Calculated properties

When the reaction Y(hfac)* + F* + Hhfac(g) → Y(hfac)2* + HF(g) at the added Y atom (originally bonded to 6 F) on YF3(010) with a single YF3 unit added (surface area of 1.66 nm² per cell) is calculated with r2SCAN+rVV10 (remark: not checked against measurements), the ΔE_rxn for the ligand-uptake step is -0.24 eV.
When the reaction Pb(NMe2)* + F* + Ga(NMe2)3(g) → Pb(NMe2)2* + GaF(NMe2)2(g) at a top Pb atom (originally bonded to 7 F) on β-PbF2(111) (1.35 nm² cell) is calculated with rev-vdW-DF2//r2SCAN+rVV10 (remark: not checked against measurements; may include a rearrangement of the surface), the ΔE_rxn for the ligand-uptake step is 0.74 eV.
When the reaction Hf(CH3CN)* + CH3CN(g) → Hf(CH3CN)2* at a top Hf atom (originally bonded to 6 F) on HfF4(100) (1.52 nm² cell) is calculated with r2SCAN+rVV10 (remark: not checked against measurements; a state may be metastable), the ΔE_rxn for the ligand-uptake step is -1.05 eV.
When the reaction Sn(PEt3)* + PEt3(g) → Sn(PEt3)2* at a top Sn atom (originally bonded to 6 F) on SnF4(001) slab (surface area of 1.65 nm² per cell) is calculated with ωB97M-V//r2SCAN+rVV10 (remark: not checked against measurements; a state may be metastable), the ΔE_rxn for the ligand-uptake step is 0.39 eV.